PBEsol+D3(BJ) gives zinc-blende ZnS in F-43m (-1% uniaxial strain along [001]) a calculated band gap of 2.17 eV. As measured, unstrained ZnS (sphalerite, F-43m) has a band gap of 3.54 eV (298 K). SG4 gives RbFr2H3 in I4/mmm (biaxially strained by -2% in the (100) plane) a calculated band gap of 1.91 eV. HSE06 gives ScFe2CrN in P4/mmm (in the unit cell of MoFe2ScN) a calculated band gap of 0.00 eV. r²SCAN0 predicts that HgTe (mercury telluride) in P3221 (applied [11-20]–[0001] shear of +1.2%) has a calculated band gap of 2.09 eV. Experimentally, unstrained HgTe (zincblende, F-43m) has a band gap of 0.0 eV (298 K, zero-gap, direct). r2SCAN gives Ag4SiGeTe6 in Cm a calculated band gap of 0.00 eV. HSEsol+SOC predicts that RuNb3 in Immm has a calculated band gap of 0.00 eV. vdW-DF3-opt1 gives CuF3 (copper(III) fluoride) in R-3c a calculated band gap of 0.00 eV. HISS predicts that Pb5Se4Te in C2/m (+1.5% uniaxial strain along [001], other dimensions held) has a calculated band gap of 0.91 eV. HSEsol gives AuYSi in P63mc a calculated band gap of 0.00 eV. evGW0@PBEsol gives TaBiPbBaO6 in Cm a calculated band gap of 2.81 eV. r2SCAN gives Ni2FeMn3Ge2 in Fmmm a calculated band gap of 0.00 eV. PBEsol+DMFT predicts that Pt5NiTi in P4/mmm has a calculated band gap of 0.00 eV.